{"compound": "TaIr3(110)/ZnSiAs2(110) contact", "method": "r2SCAN+rVV10 with HSE06 band edges", "remark": "this method failed a lab check: a barrier's change between two metals on one substrate", "n-type Schottky barrier [eV]": 1.27, "p-type Schottky barrier [eV]": 0.426}
{"compound": "ZrC(100)/PdGa(100) stack", "method": "r2SCAN+rVV10", "ideal work of separation (W_sep) [J m-2]": 2.59, "shortest nearest-neighbour distance across the interface [Å]": 2.08, "contact potential [eV]": -0.335}
{"compound": "CaO(100)/orthorhombic BaTiO3(010) stack", "method": "r2SCAN+rVV10", "ideal work of separation (W_sep) [J m-2]": 0.673, "shortest nearest-neighbour distance across the interface [Å]": 2.28, "interface dipole potential [eV]": -0.536}
{"compound": "WMo3Si8", "space_group": "P4/mmm", "system": "partner: SrTiO3(001)", "method": "a learned potential, on a structure that it relaxed and DFT didn't", "work of adhesion Wad with SrTiO3(001) from a machine-learning potential (structure relaxed with that potential, not DFT) [J m-2]": 1.28, "ratio of work of adhesion to work of cohesion for the interface with SrTiO3(001) (relaxed and evaluated with a machine-learning interatomic potential, without DFT relaxation)": 0.24}
{"compound": "TlSrInO4", "space_group": "P21/m", "method": "hybrid DFT (HSE06)", "calculated minimum vertical gap between the valence and conduction bands [eV]": 2.13}
{"compound": "Pnma NaMgF3(001) on Pm-3m SrMnO3(110), fit 2", "method": "r2SCAN+rVV10", "ideal work of separation (W_sep) [J m-2]": 2.03, "shortest nearest-neighbour distance across the interface [Å]": 2.00, "interface dipole potential [eV]": -0.0491}
{"compound": "Ca4BiSb3", "space_group": "P3m1", "method": "DFT (r2SCAN)", "net spin moment [Bohr magnetons per atom]": 0.0}
{"compound": "BaSnO3(110)/cubic CuI(110) stack", "method": "r2SCAN+rVV10", "ideal work of separation (W_sep) [J m-2]": 0.934, "shortest nearest-neighbour distance across the interface [Å]": 1.93, "interface dipole potential [eV]": -0.167}
{"compound": "P63mc MgTe(10-10) on P21/m PbTi3O7(101)", "method": "r2SCAN+rVV10", "ideal work of separation (W_sep) [J m-2]": 0.538, "shortest nearest-neighbour distance across the interface [Å]": 1.93, "interface dipole potential [eV]": 1.08}
{"compound": "Zn(0001)/hexagonal GaN(10-10) stack", "method": "r2SCAN+rVV10", "remark": "this method failed a lab check: work of separation", "ideal work of separation (W_sep) [J m-2]": 1.32}
{"compound": "La on BAs(001)", "method": "DFT (r2SCAN)", "interface energy E_int [J m-2]": -2.41}
{"compound": "Sr3Ti2O7(001)/orthorhombic BaTiO3(100) stack", "method": "r2SCAN+rVV10 with HSE06 band edges", "hole barrier from the film into the substrate [eV]": -0.251, "electron barrier from the substrate into the film [eV]": -0.314}
{"compound": "Mg(0001)/CaS(100) contact", "method": "r2SCAN+rVV10 with HSE06 band edges", "remark": "this method failed a lab check: a barrier's change between two metals on one substrate", "n-type Schottky barrier [eV]": 0.786, "p-type Schottky barrier [eV]": 2.61}
{"compound": "NbRh3(110)/GaSb(110) contact, coincidence cell 2", "method": "r2SCAN+rVV10 with HSE06 band edges", "remark": "this method failed a lab check: a barrier's change between two metals on one substrate", "n-type Schottky barrier [eV]": 0.413, "p-type Schottky barrier [eV]": 0.201}
{"compound": "Ti3Al(0001)/MgO(100) stack, coincidence cell 2", "method": "r2SCAN+rVV10", "shortest nearest-neighbour distance across the interface [Å]": 2.11, "interface dipole potential [eV]": 2.45}
{"compound": "C49-TiSi2/BP(001) Schottky contact", "method": "r2SCAN with HSE06 band edges", "remark": "this method failed a lab check: a barrier's change between two contacts on one III–V crystal; this method failed a lab check: a barrier's change between two nitrides or other such compounds on Si or Ge", "n-type Schottky barrier [eV]": 0.942, "p-type Schottky barrier [eV]": 1.00}
{"compound": "Fd-3m C(110) on Fd-3m Ge(111), fit 3", "method": "r2SCAN+rVV10", "shortest nearest-neighbour distance across the interface [Å]": 1.99}
{"compound": "fcc Co(100)/AlGaN2(010) [wurtzite (10-10)] stack", "method": "r2SCAN+rVV10", "remark": "this method failed a lab check: work of separation", "ideal work of separation (W_sep) [J m-2]": 2.43}
{"compound": "Im-3m Cr(110) on P63/mmc AuSn(10-11)", "method": "r2SCAN+rVV10", "ideal work of separation (W_sep) [J m-2]": 2.87, "shortest nearest-neighbour distance across the interface [Å]": 2.66, "contact potential [eV]": 0.539}
{"compound": "Mo2Ni3P", "space_group": "R-3m", "method": "DFT (r2SCAN)", "average volume per atom [Å^3/atom]": 12}
{"compound": "Ni3ZnAl6", "space_group": "P-3m1", "method": "DFT (r2SCAN)", "net spin moment [Bohr magnetons per atom]": 0.0}
{"compound": "Ir(111)/ZrO2(001) (baddeleyite type)", "method": "r2SCAN+rVV10", "remark": "this method failed a lab check: a work of adhesion's change between two substrates", "separation work [J m-2]": 1.45, "W_adh (upper limit 2 × metal surface energy) [J m-2]": 1.45, "equilibrium wetting angle θeq [°]": 120}
{"compound": "cubic CdS(111)A/ZnGeO3(0001) stack", "method": "r2SCAN+rVV10 with HSE06 band edges", "hole barrier from the film into the substrate [eV]": 1.52, "electron barrier from the substrate into the film [eV]": -0.831}
{"compound": "Fm-3m K2SiF6(111) on 4H SiC(11-20)", "method": "r2SCAN+rVV10 with HSE06 band edges", "hole barrier from the film into the substrate [eV]": -6.00, "electron barrier from the substrate into the film [eV]": 1.06}
{"compound": "BaF2(111)/Bi2Se3O10(110) stack", "method": "r2SCAN+rVV10 with HSE06 band edges", "hole barrier from the film into the substrate [eV]": -1.46, "electron barrier from the substrate into the film [eV]": 2.68}
{"compound": "Fe(110)/cubic CuI(110) stack", "method": "r2SCAN+rVV10", "shortest nearest-neighbour distance across the interface [Å]": 2.38, "interface dipole potential [eV]": 1.07}
{"compound": "tetragonal GeO2(110)/TiO2(110) (P42/mnm) stack, coincidence cell 2", "method": "r2SCAN+rVV10 with HSE06 band edges", "hole barrier from the film into the substrate [eV]": -0.0885, "electron barrier from the substrate into the film [eV]": 0.287}
{"compound": "Ag3Sn(001)/ZrSiO4(110) stack", "method": "r2SCAN+rVV10", "remark": "this method failed a lab check: work of separation", "ideal work of separation (W_sep) [J m-2]": 0.504}
{"compound": "Mg(0001)/TaS2(0001) stack", "method": "r2SCAN+rVV10", "ideal work of separation (W_sep) [J m-2]": 1.57, "shortest nearest-neighbour distance across the interface [Å]": 2.43, "contact potential [eV]": -2.24}
{"compound": "Fm-3m Ca(100) on Fddd TiSi2(111)", "method": "r2SCAN+rVV10", "ideal work of separation (W_sep) [J m-2]": 1.96, "shortest nearest-neighbour distance across the interface [Å]": 2.83, "contact potential [eV]": -1.75}
{"compound": "PtS2 on PtTe2", "method": "r2SCAN+rVV10 with HSE06 band edges", "electron barrier from the bottom layer into the top layer [eV]": -0.190}
{"compound": "Hf(CN2)2", "space_group": "Pbcn", "method": "DFT (r2SCAN)", "net spin moment [Bohr magnetons per atom]": 0.0}